DFT results

PBEsol gives the band of the rock of CH3 bonded to C (mixed with the C-C stretch of CH3 bonded to C; the 4th highest in wavenumber of 5 such; 2 modes per cell) at the reacting site after the step O-HfCl3* + tBuOH → O-HfCl2(OtBu)* + HCl (earlier: HfCl4 binds at O-H and loses Cl as HCl) on (101) surface of α-cristobalite SiO2 with 4.9 Q³ silanols/nm² (1.6 nm² cell) (remark: not checked against measurements; the product may have lower forms) an infrared intensity I⊥ (per cell, field perpendicular to the surface plane) of 4.7 km/mol. rev-vdW-DF2 gives the band of the bend of CH bonded to two C and two Mo (mixed with the bend of CH bonded to two C and Mo; C-C stretch of CH bonded to two C and Mo; the 4th highest in wavenumber of 7 such; 2 modes per cell) at the reacting site before the step C5H5* → C5H4* + H* (earlier: Cp is adsorbed alone) on pristine Mo(110) slab (1.1 nm² cell) (remark: not checked against measurements) an infrared intensity I⊥ (per cell, field perpendicular to the surface plane) of 1.1 km/mol. PBEsol predicts that the band of the O-H stretch of hydrogen-bonded OH bonded to Si (one mode per cell) at the reacting site after the step O-H* + HfCl4 → O-HfCl3* + HCl on β-Si3N4(0001) with OH and NH coverages of 6.0 and 6.0 nm⁻² (1.5 nm² cell) (remark: not checked against measurements; the product may have lower forms) has an infrared intensity I⊥ (per cell, field perpendicular to the surface plane) of 12 km/mol. r2SCAN+rVV10 gives the band of the symmetric C-H stretch of CH3 bonded to C (6 modes per cell) at the reacting site after the step Si-H* + Hf(NEt2)4 → Si-Hf(NEt2)3* + HNEt2 on Si(100)-(2×1), with one H on each dimer atom (1.2 nm² cell) (remark: not checked against measurements; the product may have lower forms) an infrared intensity I⊥ (per cell, field perpendicular to the surface plane) of 24 km/mol.